m-HfO2(001) between two TaN(001) contacts, Ta atom (bonded to 6 N at 2.13 to 2.37 Å; 4.3 Å into the electrode from the electrode's outer plane) in a stack / PBEsol ΔSCF on r²SCAN geometries (remark: atoms' shifts narrowly missed their lab check; one small model of the interface; the stack has a lower, rebuilt form) / ΔE_B(Ta 4f) relative to TaF5 vapor (solid referred to the Fermi level, vapor to the vacuum level) -11.26 eV / Ta 4f chemical shift from the mean binding energy in the electrode interior 0.24 eV / initial-state shift ΔE_B of the Ta 4f level relative to its mean in the interior of the electrode 0.15 eV / final-state relaxation contribution to the Ta 4f binding-energy shift with respect to the average line inside the electrode 0.09 eV